trigonal Ba2SH2 [P-3m1, no. 164] / LDA / hole mass (harmonic mean over directions): 0.569 m_e / shear modulus (Hill average): 20.60 GPa / Young's modulus (Hill average): 52.76 GPa / elastic constant C11: 66.36 GPa / elastic constant C12: 24.49 GPa
tetragonal AlB2N3 [I-4m2, no. 119], (001) biaxial strain, ε = -0.5% / RS-DDH / calculated band gap: 4.96 eV